crystal  symmetry  system  functional  smallest-magnitude principal value of the ¹⁷O hyperfine tensor [MHz]  ¹⁷O HFC principal value A_ii (second largest in magnitude) [MHz]  largest-magnitude principal value of the ¹⁷O hyperfine tensor [MHz]  core correction A_1c to the ¹⁷O Fermi-contact hyperfine coupling [MHz]
monoclinic HfO2  P21/c  interstitial Fe atom, charge +2, spin 2, about Ci symmetry, nucleus: O with 1 Fe at 1.94 Å and 3 Hf at 2.16 to 2.21 Å, 1.94 Å from the atom with the most spin, mean of 2 alike  DFT-HSE06  -8.84  -10.0  -14.2  2.98
alpha-quartz SiO2  P3221  interstitial Fe, charge +1, spin 3/2, about C2 symmetry, nucleus: O with 2 Si at 1.64 to 1.65 Å and 1 Fe at 2.11 Å, 2.11 Å from the atom with the most spin, mean of 2 alike  DFT-HSE06  -4.82  -6.43  -8.99  0.59